| Crystal | Space group | Theory | Electron effective mass [mₑ] |
|---|---|---|---|
| Na2Zn2O3 | #96 | DFT (r2SCAN) | 0.29 |
| Na2NbBiO6 | #148 | PW91 | 0.52 |